Calculated properties

PBE0-D3(BJ)//ωB97X-D3(BJ) run on gas-phase dissociative ionization e⁻ + n-C5H12 → nBu + CH3⁺ + 2 e⁻, parent molecule: pentane finished: thermodynamic threshold energy at 0 K = 13.66 eV
rev-vdW-DF2//r²SCAN+rVV10 run on initially bare Al(100), after adsorbing 18.9 H per nm², removal of one surface atom as AlH3(g), 1.27 nm² cell (remark: not checked against measurements; an upper bound) finished: energy cost of removal at the easiest site found, with any ligands abstracted from the surface = 1.53 eV
ωB97X-D3(BJ) run on gaseous Ru(PhEt)(C4H6)⁺, doublet, cation of: (butadiene)(ethylbenzene)ruthenium finished: minimum Ru–C distance between central atom and ligand = 2.149 Å, max. central atom-ligand distance d(Ru-C) = 2.289 Å, C4H6-Ru-PhEt angle = 162 degrees
rev-vdW-DF2 run on MoCl2 adsorbed on the Si-terminated Mo5Si3(110) surface finished: net atoms-in-molecules (AIM) charge of the adsorbate = -0.77 e, Δφ on adsorption at 1.01 nm² per adsorbate = -0.25 eV, highest harmonic vibrational frequency of the adsorbate = 245 cm-1